Computed values

| Compound | Symmetry | System | Functional | Remark | Result |
|---|---|---|---|---|---|
| CaIrAs | P-6m2 | - | HSE06 | - | electronic density of states near the Fermi level (within about 0.2 eV) 0.471 states/eV per atom; average Fermi velocity 6.114 10⁵ m/s |
| CsZn2BO3Cl2 | R32 | -1% (0001) biaxial strain | HSE06 | - | out-of-plane strain ε⊥ for the (0001) orientation 1.262 % |
| Mg3Zn3HfO8 | C2/m | - | HSE06 | - | V/N 10.6 Å³/atom |
| BaNiS3 | P63/mmc | - | PBEsol | - | E_form -1.00 eV/atom |
| Ca2AgIn | P4/mmm | - | HSE06 | - | E_form -0.36 eV/atom |
| PdNiGe2 | Pmc21 | using the CoNiGe2 cell parameters | r²SCAN | - | average nearest-neighbor distance 2.323 angstrom; average nearest-neighbor distance at the 10-coordinate Pd site 2.598 angstrom |
| HfTi3C4 | Cmmm | - | r²SCAN | - | E_form -1.03 eV/atom |
| Ti3PdAg2 | P4/mmm | - | r²SCAN | - | E_form -0.14 eV/atom |
| Zr4ZnSiC2 | P-6m2 | - | r²SCAN | - | V/N 16.6 Å³/atom |
| KScTeSe | P1 | - | TM | doubtful | average electron effective mass 0.65 m_e |
| LaYPd4Al2 | P-6m2 | - | HSE06 | - | calculated E_gap 0.00 eV |
| FeCu3C6N6 | P-31m | - | r²SCAN | doubtful: the run may have ended in a false, metastable or unconverged electronic or spin state | softest optical mode frequency at q = 0 (negative if unstable) -693.5 cm-1 |
| CdIn2SiO6 | R3 | +2.25% (0001) biaxial strain | HSE06 | - | calculated lowest direct bandgap 3.007 eV |
| NbPt | P2/m | - | PET-OMat-S (machine-learned potential) | - | arithmetic mean of the Voigt and Reuss shear moduli 105.0 GPa; Young's modulus (Voigt–Reuss–Hill average) 271.9 GPa; Poisson's ratio νH in the Hill approximation 0.295; longitudinal wave velocity of the polycrystalline aggregate 4.995 km/s; polycrystalline shear wave velocity 2.695 km/s; Debye temperature ΘD from the average sound velocity 351.5 K |
| Fr2RbH3 | I4/mmm | - | HSE06 | - | calculated lowest direct bandgap 3.062 eV |
| CdIn4Sb4S | R3m | - | HSE06 | doubtful: the gap is so narrow that the bands may be inverted | average electron effective mass 0.03 m_e |
| CuSnS3 | R-3 | -1.5% [0001] uniaxial strain | rVV10 | - | softest optical mode frequency at q = 0 (negative if unstable) 54.68 cm-1 |
| ordered Mg0.2Cd0.8Te | I-4m2 | -3% (001) biaxial strain | HSE06 | - | V/N 34.2 Å³/atom |
| Mg2YAg3 | P4/mmm | - | HSE06 | - | E_form -0.26 eV/atom |
| TiGe | P213 | on the lattice of CrGe | r²SCAN | without LO-TO splitting | highest optical phonon frequency at Γ 382 cm-1 |
| Fe2Al3 | P-3m1 | - | HISS | - | V/N 15.4 Å³/atom |
| ordered In0.25Ga0.75Sb0.5As0.5 | P3m1 | - | PBEsol | without LO-TO splitting | highest optical phonon frequency at Γ 246 cm-1 |
| RhPt3 | P4/mmm | - | PBEsol | - | single-crystal elastic constant C33 381.6 GPa; single-crystal elastic constant C44 105.6 GPa; Poisson's ratio νH in the Hill approximation 0.359; longitudinal wave velocity of the polycrystalline aggregate 4.597 km/s; polycrystalline shear wave velocity 2.156 km/s; Debye temperature ΘD from the average sound velocity 295.3 K |
| IrAuCu2 | R3m | - | r²SCAN | without LO-TO splitting | highest optical phonon frequency at Γ 250 cm-1 |
| BeCd2Zn2Te5 | R3m | - | PET-OMat-S (machine-learned potential) | - | E_form -0.40 eV/atom |
| CaSnI4 | C2/m | - | LDA | - | softest optical mode frequency at q = 0 (negative if unstable) 33.89 cm-1 |
| ScMn2Si2 | I4/mmm | - | r²SCAN | - | electronic density of states near the Fermi level (within about 0.2 eV) 0.539 states/eV per atom; spin polarization near EF -21.78 %; maximum local spin moment 2.441 μB |
| BaLiCu2 | R3m | - | SevenNet-l3i5 (machine-learned potential) | - | bulk elastic modulus 30 GPa |
| CuHg2BSe4 | I-4 | - | MACE-MPA-0 (machine-learned potential) | - | softest optical mode frequency at q = 0 (negative if unstable) 30.93 cm-1 |
| CsNdO2 | R-3m | - | r²SCAN | - | softest optical mode frequency at q = 0 (negative if unstable) 46.30 cm-1 |
| Na2IrNi | R3m | - | rVV10 | - | magnetic moment per atom 0.28 μB per atom |
| TaTi2SiC4 | P3m1 | - | r2SCAN+SOC | - | electronic density of states near the Fermi level (within about 0.2 eV) 0.328 states/eV per atom |